| Formula | Space group | Theory | Mean interatomic distance between strontium and its 12 nearest neighbouring atoms [Å] |
|---|---|---|---|
| BaSrZrTiO6 | Pmmm | DFT (PBE) | 2.882 |
| SnTiSrBaO6 | Pmmm | DFT (PBE) | 2.858 |